compound & space group & functional & result \\
\hline
Cs$_{4}$CaU$_{3}$O$_{12}$ & Im-3m, #229 & r²SCAN & number of 2p electrons per oxygen atom in filled states 4.7; occupied O 2p band center relative to the valence band maximum -1.85 eV \\
ScCoBC & P4/nmm & r²SCAN & average interband ε₂ between 800 and 2500 nm 30 \\
yttrium chromite & C2/c, #15 & r²SCAN+U & m$_{e}$* (DOS) 0.85 mₑ; electron effective density of states (Nc) at 300 K 2e+19 cm^-3; energy offset of the next same-spin conduction band 0.27 eV; exchange splitting between the conduction band minima of the two spin channels 0.06 eV; hole effective mass 4.5 mₑ; DOS effective mass m*$_{DOS}$ (holes) 3.7 mₑ \\
BiP$_{4}$O$_{12}$ & C2/c, #15 & r²SCAN & elastic stiffness C46 -3.2 GPa \\
Ba6ThO8 & Fm-3m & r²SCAN & average electron effective mass 0.74 mₑ \\
NiPt$_{3}$Zn$_{2}$ & P4/mmm, #123 & r²SCAN & V/N 13.8 Å^3/atom \\
La$_{2}$NiAu$_{3}$Al$_{4}$ & P-4m2, #115 & r²SCAN & magnitude of the Ni quadrupole coupling constant 1.92 MHz; highest-frequency Ni NQR line 0.962 MHz \\
BaBiF$_{6}$ & R-3m, #166 & r²SCAN & m$_{e}$* (DOS) 1.9 mₑ; electron effective density of states (Nc) at 300 K 6.7e+19 cm^-3; hole effective mass 3.8 mₑ; DOS effective mass m*$_{DOS}$ (holes) 8.3 mₑ; effective density of states at the valence band edge at 300 K 6e+20 cm^-3; energy separation to the next valence band of the same spin 2.11 eV \\